Calculated properties

Si(100)-(2×1), with one Cl on each dimer atom, surface Cl atom (with no bond; accepting an H bond from O; 1.0 Å below the adsorbate-free surface's top heavy atom) beside reacted BuPO3H2 (bonded to the surface, from which Cl came loose), coverage 0.42 per nm²; r²SCAN on r²SCAN+rVV10 geometries (remark: other products may be lower); ground-state q<sub>Bader</sub>(Cl) -0.71 e; Q<sub>Bader</sub> of Cl (final state, incl. core-hole charge) -0.05 e
clean wz-ZnO(10-10) surface, Cl atom (in Cl3Si; bonded to Si, and to Zn of the surface; Cl-Si 2.17 Å, Cl-surface Zn 2.42 Å) of the adsorbed product of the step Si2Cl6 → SiCl3* + SiCl3* (SiCl3 = trichlorosilyl), at a coverage of 0.75/nm²; r²SCAN on r²SCAN+rVV10 geometries (remark: the product may have lower forms); ground-state q<sub>Bader</sub>(Cl) -0.70 e; Q<sub>Bader</sub> of Cl (final state, incl. core-hole charge) -0.02 e; Bader electron gain ΔN of the adsorbate in response to core ionization (overestimates the transferred charge) 0.27
amorphous Al<sub>2</sub>O<sub>3</sub> with a surface OH density of 7.2 nm⁻², Cl atom (bonded to Mo) of intact adsorbed MoCl5, at a coverage of 0.90/nm²; r²SCAN on r²SCAN+rVV10 geometries (remark: one small patch, and a learned potential made the glass; the surface is metastable, as it has a lower form; less sure, as electrons probably drifted into a level that the hole pulls down); Q<sub>Bader</sub> of Cl (final state, incl. core-hole charge) 0.13 e; Bader electron gain ΔN of the adsorbate in response to core ionization (overestimates the transferred charge) 0.28
amorphous HfO<sub>2</sub> surface at a coverage of 6.7 F atoms per nm², Cl atom (bonded to Ti; Cl-Ti 2.20 Å) of intact adsorbed TiCl4, at a coverage of 0.84/nm²; r²SCAN on r²SCAN+rVV10 geometries (remark: one small patch, and a learned potential made the glass; the surface is metastable, as it has a lower form; a bond of the surface opens); ground-state q<sub>Bader</sub>(Cl) -0.44 e; Q<sub>Bader</sub> of Cl (final state, incl. core-hole charge) 0.13 e; Bader electron gain ΔN of the adsorbate in response to core ionization (overestimates the transferred charge) 0.24